Simulation summary

Hf2KO3N in Cmcm, #63
functional: DFT (PBE)
E_f: -2.58 eV atom⁻¹